Calculated properties

crystal & system & functional & remark & result \\
\hline
SiH₃ on the bare molybdenum (110) surface & undissociated, 0.89 molecules/nm² & vdW-DF2 & at best metastable, as a reacted form is lower in r2SCAN+rVV10 & shortest bond from adsorbate Si to surface Mo 2.56 Å \\
Si-terminated MoSi₂(101̄1) slab (hexagonal bulk structure) with SiFI₂ adsorbed & - & rev-vdW-DF2 & an adsorbate has partly split & shortest Si–Mo bond length between adsorbate and surface 2.46 Å; shortest silicon-silicon bond from adsorbate to surface 2.90 Å; shortest I–Si bond length between adsorbate and surface 2.69 Å; r(F–Si) within the adsorbate 1.64 Å; longest Si–I bond in the adsorbed species 2.95 Å \\
SiBrCl₂ on the Si-terminated (110) surface of Mo₅Si₃ & - & rev-vdW-DF2 & - & shortest Si–Mo bond length between adsorbate and surface 2.47 Å; shortest Cl–Mo bond length between adsorbate and surface 2.63 Å; longest Cl–Si bond in the adsorbed species 2.18 Å; r(Si–Br) within the adsorbate 2.28 Å \\
cyclo[CH(SiH3)CHCHCHCH] adsorbed on Si-terminated Mo3Si(110) & - & rev-vdW-DF2 & - & shortest Si–Mo bond length between adsorbate and surface 2.62 Å; shortest silicon-silicon bond from adsorbate to surface 2.70 Å; shortest H–Mo bond length between adsorbate and surface 1.79 Å; shortest C–Mo bond length between adsorbate and surface 2.25 Å; shortest C–Si bond length between adsorbate and surface 2.04 Å; longest Si–H bond in the adsorbed species 1.74 Å \\